Calculated properties

MgZnO$_{2}$ (P3m1, trigonal) (-1.5% biaxial strain parallel to (0001)) was studied in PET-OMat-S (machine-learned potential), where its energy relative to the unstrained structure equals 3.567 meV atom⁻¹ and its average in-plane stress (tensile positive) equals -3.113 GPa.
KScPb$_{2}$O$_{6}$ (Amm2, orthorhombic) was studied in DFT (PBE), where its mean atomic volume equals 16.0 Å3/atom.